dissociation of adsorbed RuOF4 into adsorbed RuF4 and O on Ru(0001) by rev-vdW-DF2 (remark: this method puts whole depositions too far uphill) => reaction energy at infinite separation of the adsorbed species -0.75 eV